DFT results

Task: estimate the ωB97X-D3(BJ) result for the gas-phase silylation TS for NbBr₅ + SiHCl₃ → Nb(SiCl₃)Br₄ + HBr (S = 0 pathway).
Answer: length of the developing hydrogen–bromine bond 1.56 Å and Mayer bond order (MBO) of the H–Br bond being formed 0.57